Formula & Symmetry & System & Theory & Theoretical band gap E_g [eV] & measured \\
\hline
NbSiAs & P4/nmm & -1% biaxial strain in the (110) plane & HSE06 & 0.00 & unstrained NbSiAs (PbFCl type, P4/nmm): band gap 0 eV (a metal, no gap) \\
Sc2HfO5 & C2/c & - & HSE06 & 5.83 & - \\
Ti4Zn & I4/mmm & -1.2% biaxial strain in the (100) plane & HSE06 & 0.00 & - \\
NbRh3In2 & P4/mmm & - & MS-PBEl & 0.00 & - \\
Rb2TeS2 & Cmc21 & +1% biaxial strain in the (001) plane & r2SCAN & 1.40 & - \\
In4S3 & R-3m & - & LDA & 0.00 & - \\
V6AlSn & Pm-3 & - & PBEsol+SOC & 0.00 & - \\
InGa3SbAs3 & Amm2 & at 0.5 GPa & HSE06 & 0.72 & - \\